- Pt4AgTi4Cu in Pmm2: DFT-PBEsol density of states within about 0.4 eV of the Fermi level 0.893 states/eV per atom, shear modulus (Hill average) 72.52 GPa, Young's modulus (Hill average) 193.2 GPa, highest zone-centre vibration of the computed cell 280.1 cm⁻¹, Poisson's ratio (Hill average) 0.332, longitudinal speed of sound in a polycrystal 4.760 km/s
- HfIr2Pt in No. 65: SCAN+rVV10 density of states within about 0.4 eV of the Fermi level 0.379 states/eV per atom
- BaZrN2 in No. 129: DFT-PBEsol (remark: doubtful) mean electronic relative permittivity 7.955, long-wavelength refractive index (mean over directions) 2.821
- FrRb2Ag3As2 in No. 166: MS2 energy of formation -0.34 eV/atom